DFT results

According to DFT (r2SCAN), TbRuSi in Pnma, no. 62 has an unscreened plasma frequency of 2.9 eV, a v_F,rms of 0.27 ×10⁶ m/s, a D(E_F) including both spins of 0.80 per eV per atom, a λ_ep of 0.57, a λ_tr of 0.57 and a phonon energy ħω where cumulative λ_tr(ω) reaches λ_tr/2 of 16 meV. According to DFT (r2SCAN), BaIn in Cmcm has an unscreened plasma frequency of 2.0 eV, a v_F,rms of 0.45 ×10⁶ m/s, a logarithmic average phonon frequency ω_log of 7.9 meV, an Allen–Dynes root-mean-square phonon frequency ω_2 of 9.0 meV, a product λ⟨ω²⟩ of electron-phonon coupling strength and mean-square phonon energy of 22 meV² and a phonon energy at 50% of the integrated e-ph coupling strength λ of 8.5 meV. At the DFT (r2SCAN) level, Sr3Mg6In5 in Immm, no. 71 shows a ħω_p,a of 3.8 eV, a plasma energy ħω_p in the b direction of 3.9 eV and a ħω_p,c of 2.3 eV. According to DFT (r2SCAN), Ti5S4 in I4/m, no. 87 has a ħω_p,a of 2.4 eV and a ħω_p,c of 2.2 eV.